According to DFT-PBEsol, ordered Hf$_{0.5}$Ti$_{0.5}$O$_{2}$ (space group P2$_{1}$) ((001) in-plane biaxial strain of -1.5%) has a maximum distance from Hf to its first-shell neighbors of 2.211 angstrom.
At the DFT-PBEsol level, HfTi$_{2}$NbSi$_{8}$ (space group Amm2) shows a maximum distance from Hf to its first-shell neighbors of 2.887 angstrom.
At the DFT-PBE level, ordered Hf$_{0.5}$Zr$_{0.5}$Si (space group Pmc2$_{1}$) ((010) in-plane biaxial strain of +1.6%) shows a maximum distance from Hf to its first-shell neighbors of 2.929 angstrom and a perpendicular strain ε$_{⊥}$ along the (010) normal of -0.823 %.
According to DFT-PBEsol, ordered Hf$_{0.5}$Ti$_{0.5}$Si$_{2}$ (space group Amm2) (+2% axial strain in the [100] direction) has a maximum distance from Hf to its first-shell neighbors of 2.937 angstrom and a strain averaged over the two transverse directions of -0.563 %.